Computed values

formula; space group; case; functional; remark; conduction-band effective mass [m_0]
trigonal Sc2GaF9; P-3m1, trigonal; -1.2% uniaxial strain along [0001]; LDA; doubtful; 4.10
triclinic C12H12F4CuN2; P-1, triclinic; -; rVV10; doubtful; 4.15